DFT results

- In4P3Sb [P1]: mBEEF computed HOMO-LUMO gap 0.016 eV
- Sc3PtAu2In3 [P31m], cadmium substituting for gold (Cd_Au), substitution level 1/6: mTASK density of states within about 0.4 eV of the Fermi energy 0.329 states/eV per atom